Simulation summary

According to HISS, Al5PSb4(11-20) surface (R3m) (4.3 Å thick layer) (remark: doubtful: it includes the strain energy of another functional's geometry) has a surface energy of 0.55 J/m².
At the DFT (PBEsol) level, a neutral Sc-site vacancy (next to 5 Hf, 2 Sc and 5 Zr) in Sc3Hf4Zr4 (P-1) (44-site supercell) shows a density of states within about 0.4 eV of the Fermi level of 1.349 states/eV per atom.
At the HISS level, Ir8Rh(100) surface (I4/mmm) (8.1 Å thick layer) (remark: doubtful: it includes the strain energy of another functional's geometry) shows a surface energy of 3.54 J/m².
According to DFT (r2SCAN), ScZrCu4Ga2(11-20) surface (P-6m2) (8.3 Å thick layer) has a work function of 4.37 eV.
According to hybrid DFT (HSE06), MgCdS2 (Pna21) has a volume of 24.0 Å³ per atom.
According to r²SCAN+SOC, SrPdP(001) surface (P213) (12.7 Å thick layer) has a density of states within about 0.2 eV of the Fermi level of 0.380 states/eV per atom.
According to DFT (r2SCAN), MnPd2In(110) surface (Fm-3m) (8.9 Å thick layer) has a work function of 4.48 eV.
At the hybrid DFT (HSE06) level, BaMg2PtAu(100) surface (I4mm) (4.4 Å thick layer) (remark: doubtful) shows a density of states within about 0.2 eV of the Fermi level of 0.587 states/eV per atom.
According to BLYP, Ba substituting for Sr (site 1 of 2) in Sr2Bi2O7 (Imma) (1 in 8) has a calculated gap between filled and empty levels of 0.139 eV.
At the HSE03 level, Ce substituting for Nb in Cu3Nb2O8 (P-1) (1 in 4) (remark: not the ground state) shows a net spin moment of the cell of 5 μB and a largest spin moment on one atom of 0.753 μB.
At the vdW-DF3-opt1 level, TaCu(001) surface (P4/nmm) (15.1 Å thick layer) shows a work function of 5.34 eV.
According to PET-OMAD-S (machine-learned potential), a neutral Ag-on-Al antisite in Ag2Zn5Al (I4/mmm) (32-atom cell, from the pure elements) has a defect formation energy of -0.26 eV.